| Compound | Symmetry | System | Theory | Share of the lattice thermal conductivity that is tunnelling between modes at 300 K by the Boltzmann equation in a learned potential [%] | Share of the heat-carrying phonons' scattering that is by four-phonon collisions at 300 K by the Boltzmann equation in a learned potential [%] | Free path beyond which half of the heat is carried at 300 K by the Boltzmann equation in a learned potential [nm] | Lattice thermal conductivity along a at 300 K by the Boltzmann equation in a learned potential [W/(m K)] | Lattice thermal conductivity along b at 300 K by the Boltzmann equation in a learned potential [W/(m K)] | Lattice thermal conductivity along c at 300 K by the Boltzmann equation in a learned potential [W/(m K)] |
|---|---|---|---|---|---|---|---|---|---|
| LiMgAlF6 | No. 163 | temperature: 300 | Boltzmann equation in PET-MAD, on a structure that the potential relaxed and DFT didn't | 10.00 | 5.0 | 17.4 | 7.67 | 7.67 | 7.99 |
| BeSO4 | I-4 | temperature: 300 | Boltzmann equation in PET-MAD, on a structure that the potential relaxed and DFT didn't | 0.91 | 20.6 | 23.3 | 16.90 | 16.90 | 14.05 |
| LiZnGa3As4 | No. 115 | temperature: 300 | Boltzmann equation in PET-MAD, on a structure that the potential relaxed and DFT didn't | 0.96 | 7.8 | 93.9 | 13.72 | 13.72 | 11.04 |
| Ge3Te2Se | No. 36 | temperature: 300 | Boltzmann equation in PET-MAD, on a structure that the potential relaxed and DFT didn't | 4.52 | 7.9 | 25.7 | 4.60 | 0.58 | 2.12 |
| Al3AsS3 | No. 8 | temperature: 300 | Boltzmann equation in PET-MAD, on a structure that the potential relaxed and DFT didn't | 0.30 | 9.9 | 111.6 | 18.00 | 25.31 | 12.99 |
| Bi4CuRh4SnIr3Te3Se8 | No. 146 | temperature: 300 | Boltzmann equation in PET-MAD, on a structure that the potential relaxed and DFT didn't | 7.42 | 10.7 | 64.9 | 2.12 | 2.12 | 2.72 |
| InSnSiAs | R3m | temperature: 300 | Boltzmann equation in PET-MAD, on a structure that the potential relaxed and DFT didn't | 0.37 | 18.7 | 713.4 | 29.12 | 29.12 | 26.65 |
| CsLuO2 | No. 14 | temperature: 300 | Boltzmann equation in PET-MAD, on a structure that the potential relaxed and DFT didn't | 11.00 | 7.0 | 6.9 | 1.75 | 1.30 | 3.18 |